Simulation summary

## reactant-side complex (gas-phase protolysis, Ti(OH)3Br + H2O → Ti(OH)4 + HBr), singlet
PBE0-D3(BJ)//ωB97X-D3(BJ) results
remark: not checked against measurements
enthalpy at 298 K relative to the separated reactants: -35.2 kJ/mol

## the product complex of the gas-phase protolysis WH3(O)F + H2 → WH4(O) + HF, singlet
ωB97M-V//ωB97X-D3(BJ) results
remark: not checked against measurements
enthalpy at 298 K relative to the separated reactants: 126.8 kJ/mol

## the reactant complex of the gas-phase oxidative addition Rh(CH2CHCH2)(CO) + SiHCl3 → RhH(CH2CHCH2)(SiCl3)(CO), singlet
PBE0-D3(BJ)//ωB97X-D3(BJ) results
remark: not checked against measurements
enthalpy at 298 K relative to the separated reactants: -106.9 kJ/mol

## gas-phase adduct of RhCl3 with PH3 preceding oxidative addition to form RhH(PH2)Cl3, singlet
ωB97M-V//ωB97X-D3(BJ) results
remark: not checked against measurements; a ground state's spin is unsure
enthalpy at 298 K relative to the separated reactants: -183.1 kJ/mol

## reactant complex of the gas-phase reaction Ru(dmpd)2 + C6H5OH → Ru(OC6H5)(dmpd) + Hdmpd, singlet; second reactant: a molecular model of a phenolic hydroxyl; surface modeled: an oxidised carbon mask, or a resist; Hdmpd: 2,4-dimethyl-1,3-pentadiene, dmpd: 2,4-dimethylpentadienyl
ωB97M-V//ωB97X-D3(BJ) results
remark: not checked against measurements
enthalpy at 298 K relative to the separated reactants: -35.9 kJ/mol

## In(CH3)2Cl···Al(CH3)2Cl product complex formed by gas-phase ligand exchange between In(CH3)Cl2 and Al(CH3)3, singlet
r²SCAN-D4//ωB97X-D3(BJ) results
remark: not checked against measurements
enthalpy at 298 K relative to the separated reactants: -179.3 kJ/mol

## product complex of the gas-phase reaction Ru(EtCp)(dmpd) + Si(NH2)4 → Ru(dmpd)(NH2) + Si(NH2)3(cyclo[C(CH2CH3)CHCHCHCH]), singlet; second reactant: a molecular model of an amino group; surface modeled: silicon nitride; dmpd: 2,4-dimethylpentadienyl
PW6B95-D3(BJ)//ωB97X-D3(BJ) results
remark: not checked against measurements
enthalpy at 298 K relative to the separated reactants: 144.9 kJ/mol

## the product complex of the gas-phase protolysis TaCp(CO)4 + N2H4 → Ta(NH2NH)(CO)4 + CpH, singlet
PBE0-D3(BJ)//ωB97X-D3(BJ) results
remark: not checked against measurements
enthalpy at 298 K relative to the separated reactants: 94.5 kJ/mol

## the reactant complex of the gas-phase protolysis MoO2F2 + (CH3)2NNH2 → MoO2(CH3N(CH3)NH)F + HF, singlet
PW6B95-D3(BJ)//ωB97X-D3(BJ) results
remark: not checked against measurements
enthalpy at 298 K relative to the separated reactants: -100.4 kJ/mol

## reactant-complex minimum on the gas-phase potential energy surface for the protolysis RuCl4 + (CH3)2NNH2 → Ru(CH3N(CH3)NH)Cl3 + HCl, singlet
PBE0-D3(BJ)//ωB97X-D3(BJ) results
remark: not checked against measurements; a ground state's spin is unsure
enthalpy at 298 K relative to the separated reactants: -116.0 kJ/mol

## exit-channel complex of the protolysis Co(CH2CHCH2)(CO)3(g) + HI(g) → CoI(CO)3(g) + CH3CHCH2(g), singlet
ωB97M-V//ωB97X-D3(BJ) results
remark: not checked against measurements
enthalpy at 298 K relative to the separated reactants: -100.4 kJ/mol

## entrance-channel complex of the gas-phase ReF6 + Al(CH3)2Cl → ReClF5 + Al(CH3)2F exchange reaction, doublet
ωB97M-V//ωB97X-D3(BJ) results
remark: not checked against measurements; strong spin-orbit coupling is left out
enthalpy at 298 K relative to the separated reactants: -27.7 kJ/mol

## reactant complex of the gas-phase protolysis TaHCp2Cl2 + HCl → TaCp2Cl3 + H2, singlet
PW6B95-D3(BJ)//ωB97X-D3(BJ) results
remark: not checked against measurements
enthalpy at 298 K relative to the separated reactants: -35.7 kJ/mol

## intermediate of the gas-phase reaction Hf(CH3)2Cp2 + SiCl(OSiH3)3 → Hf(CH3)2CpCl + Si(OSiH3)3(cyclo[CHCHCHCHCH]), singlet, whose only reacting bonds are the old Hf-C and the new Si-C; second reactant: a molecular model of a chloride; surface modeled: silica
r²SCAN-D4//ωB97X-D3(BJ) results
remark: not checked against measurements
enthalpy at 298 K relative to the separated reactants: 121.0 kJ/mol

## reactant-side complex (gas-phase protolysis, Hf(CH3O)4 + CH3CH2OH → Hf(CH3CH2O)(CH3O)3 + CH3OH), singlet
ωB97M-V//ωB97X-D3(BJ) results
remark: not checked against measurements
enthalpy at 298 K relative to the separated reactants: -57.4 kJ/mol

## reactant-side complex (gas-phase protolysis, Sn(OH)2Cl2 + H2O → Sn(OH)3Cl + HCl), singlet
PBE0-D3(BJ)//ωB97X-D3(BJ) results
remark: not checked against measurements
enthalpy at 298 K relative to the separated reactants: -50.7 kJ/mol

## reactant-side complex (gas-phase protolysis, MoO(CH3O)2Cl2 + CH3OH → MoO(CH3O)3Cl + HCl), singlet
PBE0-D3(BJ)//ωB97X-D3(BJ) results
remark: not checked against measurements
enthalpy at 298 K relative to the separated reactants: -41.0 kJ/mol

## entrance-channel complex of the gas-phase SnHCl + AlH3 → SnH2 + AlH2Cl exchange reaction, singlet
r²SCAN-D4//ωB97X-D3(BJ) results
remark: not checked against measurements
enthalpy at 298 K relative to the separated reactants: -146.5 kJ/mol

## reactant complex of the gas-phase ligand exchange Co(Me-amd)2 + Zn(C2H5)2 → Co(Me-amd)(C2H5) + Zn(Me-amd)(C2H5), quartet; Me-amd: N,N'-dimethylacetamidinate
PBE0-D3(BJ)//ωB97X-D3(BJ) results
remark: not checked against measurements
enthalpy at 298 K relative to the separated reactants: -49.9 kJ/mol

## intermediate in the homogeneous gas-phase conversion of IrF5I and HI into IrF4I2 and HF via protolysis, quartet, whose only reacting bonds are the old Ir-F and the new H-F
ωB97M-V//ωB97X-D3(BJ) results
remark: not checked against measurements; strong spin-orbit coupling is left out
enthalpy at 298 K relative to the separated reactants: -116.3 kJ/mol

## reactant complex of the gas-phase ligand exchange ScCl3 + Si(CH3)3(N(CH3)2) → Sc(N(CH3)2)Cl2 + SiCl(CH3)3, singlet
r²SCAN-D4//ωB97X-D3(BJ) results
remark: not checked against measurements
enthalpy at 298 K relative to the separated reactants: -166.5 kJ/mol

## the reactant complex of the gas-phase protolysis MoO2Br2 + CH3SH → MoO2(CH3S)Br + HBr, singlet
PBE0-D3(BJ)//ωB97X-D3(BJ) results
remark: not checked against measurements
enthalpy at 298 K relative to the separated reactants: -35.8 kJ/mol

## Ti(CH3)3F···Al(CH3)2F product complex formed by gas-phase ligand exchange between Ti(CH3)2F2 and Al(CH3)3, singlet
ωB97M-V//ωB97X-D3(BJ) results
remark: not checked against measurements
enthalpy at 298 K relative to the separated reactants: -100.1 kJ/mol

## an intermediate of the gas-phase ligand exchange Ta((CH3)3CN)(N(CH3)2)3 + AlH(CH3)2 → TaH((CH3)3CN)(N(CH3)2)2 + Al(N(CH3)2)(CH3)2, singlet, with both the old and the new bonds
r²SCAN-D4//ωB97X-D3(BJ) results
remark: not checked against measurements
enthalpy at 298 K relative to the separated reactants: -150.4 kJ/mol